Computed values

Q: What does RPBE//rev-vdW-DF2 give for the reaction Mo(PF3)6(g) + 18 chd(g) → Mo(s) + 18 C6H6(g) + 6 PH3(g) + 18 HF(g) (chd: 1,3-cyclohexadiene) (remark: this method missed its lab check, putting depositions too far uphill)?
A: The electronic reaction energy is 3.21 eV, the reaction free energy with each gas at 1 bar (200 °C) is -14.40 eV, the reaction free energy with each gas at 1 bar (300 °C) is -17.56 eV and the reaction free energy with each gas at 1 bar (400 °C) is -20.75 eV.

Task: estimate the optB88-vdW//rev-vdW-DF2 result for the reaction Ru(CH3)Cp(CO)2(g) + 8 O2(g) → Ru(s) + 6 CO2(g) + 2 CO(g) + 4 H2O(g) (remark: this method missed its lab check, putting depositions too far uphill).
Answer: electronic reaction energy -31.97 eV, reaction free energy with each gas at 1 bar (200 °C) -33.66 eV, reaction free energy with each gas at 1 bar (300 °C) -34.03 eV and reaction free energy with each gas at 1 bar (400 °C) -34.41 eV